r2SCAN meta-GGA predicts that NiAs-type VP in P63/mmc has a calculated bandgap energy of 0.00 eV. r2SCAN+rVV10 gives Li2SiN2 in P42/nmc a calculated bandgap energy of 2.85 eV.